DFT results

| compound | symmetry | system | method | remark | result |
|---|---|---|---|---|---|
| BeMg3SeTeS2 | Cm | -0.8% uniaxial strain along [010] | HSE06+BSE | - | 589 nm refractive index with excitonic contributions included 2.501 |
| In₂BP₃ | I-4m2 | under uniaxial strain of -3% in the [001] direction | DFT-PBEsol | without LO-TO splitting | maximum zone-center phonon frequency (no LO-TO splitting) 600 cm-1 |
| In3AlN3Sb | Cm | - | DFT (LDA) | - | heat of formation -0.20 eV per atom |
| ScIrZn₂ | I4/mmm | - | DFT-HSE06 | - | mean density of states in a window of roughly ±0.2 eV centred on EF 0.260 states/eV per atom; ⟨vF⟩ 8.613 10⁵ m/s |
| HfGeSe₄ | I4₁/a | under uniaxial strain of +1.2% in the [100] direction | DFT-r2SCAN | - | cell volume per atom 22.9 Å^3/atom |
| AgHg₂GaSe₃S | Cm | - | PET-OMAD-S (machine-learned potential) | - | heat of formation -0.31 eV per atom |
| ZrTiMo2N4 | Pmmm | - | DFT-PBEsol | - | incompressibility 317 GPa |
| BaCd₃Se₄ | P6₃/mmc | - | DFT-PBEsol | - | heat of formation -0.82 eV per atom |